Calculated properties

DFT (PBEsol) predicts that La3Al5SnO14 (#150) has a volume of 13 Å³ per atom.

HSE06+D3(BJ) predicts that a substitutional iodine impurity at the selenium site (next to 6 Bi) in Bi5SbSe2Te7 (#1) (1 in every 4 substituted) (remark: doubtful) has a substitution energy of 0.4 eV.

DFT (PBEsol) predicts that KYSiSe4 (#4) has a formation energy of -1.2 eV per atom.

HSE06 hybrid DFT gives Se substituting for S (next to 2 Hf and 1 Zr) in a sheet of Hf3ZrS8 (1 in 24) an ionization potential of 7.0 eV.

HSE06 hybrid DFT predicts that the (010) face of In3Al2N2P3 (#44) (d_slab = 5.8 Å) has an ionization potential of 5.1 eV.

DFT (PBEsol) predicts that Cu8In6Sn6Bi3Sb (#6) has a density of states within about 0.4 eV of the Fermi level of 0.378 states/eV per atom and an energy of mixing from Cu4In3Sn3Sb2 and Cu4In3Sn3Bi2 in the R3m structure of -1.700 meV/atom.

WC predicts that a substitutional niobium impurity at the hafnium site in Hf2TiTaN (#123) (1 in every 12 substituted) (remark: doubtful: it includes the strain energy of another functional's geometry) has a substitution energy of 0.3 eV.

HSE06+D3 predicts that ordered HfSSe0.6Te0.4 (#8) has a computed smallest direct gap of 0.734 eV.

r2SCAN meta-GGA predicts that a neutral vacancy on the nitrogen sublattice (site 1 of 6) in ScAl2N3 (#8) (36-site supercell) has a net spin moment of the cell of 1 μB and a largest spin moment on one atom of 0.152 μB.

DFT (PBEsol) predicts that CdPb2Sn3Te5S (#1) has a lattice constant a of 4.351 Å, a lattice constant b of 8.714 Å, a lattice constant c of 9.915 Å, a density of 7.192 g/cm³, a mean distance to the nearest neighbour of 2.959 Å and a mean distance from S to its 6 nearest neighbours of 2.939 Å.

HSE06 hybrid DFT predicts that Ta substituting for Nb (14-fold site) in Nb6CP2 (C2/m) (1 in 18) (remark: doubtful: it includes the strain energy of another functional's geometry) has a substitution energy of 0.0 eV.

HSE06 hybrid DFT predicts that the (100) surface of BeHg3S4 (I-42m) (5.6 Å film) has a mean distance to the nearest neighbour of 2.211 Å, a distance between the film's outermost nuclei of 6.198 Å and a shortest distance between two atoms of 2.073 Å.